Calculated properties

crystal & system & theory & remark & result \\
\hline
gas-phase reaction Fe(C5Me5)2 → Fe(C5Me5) + C5Me5 & - & a collision-limit estimate on PBE0-D3(BJ) & not checked against measurements; the functionals disagree widely & common logarithm of an upper bound on the high-pressure-limit rate constant in s⁻¹ at 200 °C -19.4; common logarithm of an upper bound on the high-pressure-limit rate constant in s⁻¹ at 300 °C -11.9; common logarithm of an upper bound on the high-pressure-limit rate constant in s⁻¹ at 400 °C -6.7 \\
gas-phase reaction [AlH2Me]2 → 2 AlH2Me & - & a collision-limit estimate on ωB97M-V//PBE0-D3(BJ) & not checked against measurements & common logarithm of an upper bound on the high-pressure-limit rate constant in s⁻¹ at 200 °C 3.4; common logarithm of an upper bound on the high-pressure-limit rate constant in s⁻¹ at 300 °C 6.1; common logarithm of an upper bound on the high-pressure-limit rate constant in s⁻¹ at 400 °C 7.9 \\
the gas-phase reaction Mn(SiH3)(CO)5 → Mn(CO)5 + SiH3 & - & a collision-limit estimate on ωB97M-V//PBE0-D3(BJ) & not checked against measurements & common logarithm of an upper bound on the high-pressure-limit rate constant in s⁻¹ at 200 °C -10.5; common logarithm of an upper bound on the high-pressure-limit rate constant in s⁻¹ at 300 °C -5.5; common logarithm of an upper bound on the high-pressure-limit rate constant in s⁻¹ at 400 °C -1.9 \\
gas-phase reaction Ni(CO)3(NCMe) → Ni(CO)2(NCMe) + CO & NCMe: acetonitrile & a collision-limit estimate on ωB97M-V//PBE0-D3(BJ) & not checked against measurements; unsure, as CCSD(T) disagrees & common logarithm of an upper bound on the high-pressure-limit rate constant in s⁻¹ at 200 °C 8.3 \\
gas-phase reaction LaCp2(OEt) → LaCp2 + OEt & - & a collision-limit estimate on PBE0-D3(BJ) & not checked against measurements & common logarithm of an upper bound on the high-pressure-limit rate constant in s⁻¹ at 200 °C -29.8; common logarithm of an upper bound on the high-pressure-limit rate constant in s⁻¹ at 300 °C -21.2; common logarithm of an upper bound on the high-pressure-limit rate constant in s⁻¹ at 400 °C -15.1 \\
gas-phase reaction [Ga(CF3)3]2 → 2 Ga(CF3)3 & - & a collision-limit estimate on ωB97M(2)//PBE0-D3(BJ) & not checked against measurements & common logarithm of an upper bound on the high-pressure-limit rate constant in s⁻¹ at 200 °C 9.4; common logarithm of an upper bound on the high-pressure-limit rate constant in s⁻¹ at 300 °C 11.1; common logarithm of an upper bound on the high-pressure-limit rate constant in s⁻¹ at 400 °C 12.4 \\
gas-phase reaction Hf(OMe)3(OiPr) → Hf(OMe)3 + OiPr & - & a collision-limit estimate on r2SCAN-D4//PBE0-D3(BJ) & not checked against measurements & common logarithm of an upper bound on the high-pressure-limit rate constant in s⁻¹ at 200 °C -31.9; common logarithm of an upper bound on the high-pressure-limit rate constant in s⁻¹ at 300 °C -22.8; common logarithm of an upper bound on the high-pressure-limit rate constant in s⁻¹ at 400 °C -16.4 \\
gas-phase reaction HfCl3(OPh) → HfCl3 + OPh & - & a collision-limit estimate on r2SCAN-D4//PBE0-D3(BJ) & not checked against measurements & common logarithm of an upper bound on the high-pressure-limit rate constant in s⁻¹ at 200 °C -27.7; common logarithm of an upper bound on the high-pressure-limit rate constant in s⁻¹ at 300 °C -19.5; common logarithm of an upper bound on the high-pressure-limit rate constant in s⁻¹ at 400 °C -13.8 \\
gas-phase reaction RhCp(CO)(NCMe) → RhCp(NCMe) + CO & NCMe: acetonitrile & a collision-limit estimate on ωB97M-V//PBE0-D3(BJ) & not checked against measurements & common logarithm of an upper bound on the high-pressure-limit rate constant in s⁻¹ at 200 °C -2.6; common logarithm of an upper bound on the high-pressure-limit rate constant in s⁻¹ at 300 °C 1.2 \\
gas-phase reaction ZrCpF3 → ZrCpF2 + F & - & a collision-limit estimate on ωB97M-V//PBE0-D3(BJ) & not checked against measurements & common logarithm of an upper bound on the high-pressure-limit rate constant in s⁻¹ at 200 °C -51.9; common logarithm of an upper bound on the high-pressure-limit rate constant in s⁻¹ at 300 °C -39.9; common logarithm of an upper bound on the high-pressure-limit rate constant in s⁻¹ at 400 °C -31.5 \\
gas-phase reaction Ti(NH2)(OMe)3 → Ti(OMe)3 + NH2 & - & a collision-limit estimate on ωB97M(2)//PBE0-D3(BJ) & not checked against measurements & common logarithm of an upper bound on the high-pressure-limit rate constant in s⁻¹ at 200 °C -18.5; common logarithm of an upper bound on the high-pressure-limit rate constant in s⁻¹ at 300 °C -12.0; common logarithm of an upper bound on the high-pressure-limit rate constant in s⁻¹ at 400 °C -7.5 \\
the gas-phase reaction Hf(NMe2)3(OAc) → Hf(NMe2)3 + OAc & - & a collision-limit estimate on CCSD(T)//PBE0-D3(BJ) & not checked against measurements; the program warned about an electronic state & common logarithm of an upper bound on the high-pressure-limit rate constant in s⁻¹ at 200 °C -43.9; common logarithm of an upper bound on the high-pressure-limit rate constant in s⁻¹ at 300 °C -32.8; common logarithm of an upper bound on the high-pressure-limit rate constant in s⁻¹ at 400 °C -25.0 \\
gas-phase reaction In(Me-amd)3 → In(Me-amd)2 + Me-amd & Me-amd: N,N'-dimethylacetamidinato & a collision-limit estimate on r2SCAN-D4//PBE0-D3(BJ) & not checked against measurements & common logarithm of an upper bound on the high-pressure-limit rate constant in s⁻¹ at 200 °C -12.3; common logarithm of an upper bound on the high-pressure-limit rate constant in s⁻¹ at 300 °C -6.5; common logarithm of an upper bound on the high-pressure-limit rate constant in s⁻¹ at 400 °C -2.4 \\
gas-phase reaction Os(PF3)5 → Os(PF3)4 + PF3 & - & a collision-limit estimate on ωB97M-V//PBE0-D3(BJ) & not checked against measurements & common logarithm of an upper bound on the high-pressure-limit rate constant in s⁻¹ at 300 °C -0.2; common logarithm of an upper bound on the high-pressure-limit rate constant in s⁻¹ at 400 °C 2.7 \\
the gas-phase reaction Cr(CO)5(NH3) → Cr(CO)4(NH3) + CO & - & a collision-limit estimate on PBE0-D3(BJ) & not checked against measurements & common logarithm of an upper bound on the high-pressure-limit rate constant in s⁻¹ at 200 °C 0.8; common logarithm of an upper bound on the high-pressure-limit rate constant in s⁻¹ at 300 °C 3.9; common logarithm of an upper bound on the high-pressure-limit rate constant in s⁻¹ at 400 °C 6.1 \\
gas-phase reaction Ca(C5Me5)2 → Ca(C5Me5) + C5Me5 & - & a collision-limit estimate on r2SCAN-D4//PBE0-D3(BJ) & not checked against measurements & common logarithm of an upper bound on the high-pressure-limit rate constant in s⁻¹ at 200 °C -17.1; common logarithm of an upper bound on the high-pressure-limit rate constant in s⁻¹ at 300 °C -10.8; common logarithm of an upper bound on the high-pressure-limit rate constant in s⁻¹ at 400 °C -6.3 \\
gas-phase reaction [GaH2Me]2 → 2 GaH2Me & - & a collision-limit estimate on ωB97M(2)//PBE0-D3(BJ) & not checked against measurements & common logarithm of an upper bound on the high-pressure-limit rate constant in s⁻¹ at 200 °C 7.4; common logarithm of an upper bound on the high-pressure-limit rate constant in s⁻¹ at 300 °C 9.3; common logarithm of an upper bound on the high-pressure-limit rate constant in s⁻¹ at 400 °C 10.6 \\